Simulation summary

crystal & system & theory & remark & shortest bond length Si-O [Å] & longest bond length Si-O [Å] & bond length Si-C (to the adsorbate) [Å] \\
\hline
α-cristobalite SiO2(101) with 4.9 Si-CH3 per nm² & surface Si atom (bonded to 3 O, and to C of the adsorbate; 2.3 Å below the adsorbate-free surface's top heavy atom) beside reacted CO (turned into C2H3O (with CH3 from the slab, on Si)), coverage 0.61 per nm² & r2SCAN+rVV10 & other products may be lower & 1.60 & 1.62 & 1.91 \\